## Br2Pd (Pa-3, #205)
DFT-PBEsol results
density of states within about 0.4 eV of the Fermi level: 0.602 states/eV per atom
shear modulus (Hill average): 12.29 GPa
Young's modulus (Hill average): 34.99 GPa
elastic constant C11: 86.99 GPa
elastic constant C12: 70.64 GPa
elastic constant C44: 16.16 GPa